First-principles data

LDA (VWN) predicts that a film, in (0001) orientation, of Ag<sub>3</sub>Sn (film thickness ~7 Å) (remark: doubtful) has a density of states within about 0.2 eV of the Fermi level of 0.323 states/eV per atom.
MGGAC gives the (001) surface plane of NbWB [Cmcm] (4.7 Å thick) a density of states within about 0.2 eV of the Fermi level of 0.388 states/eV per atom.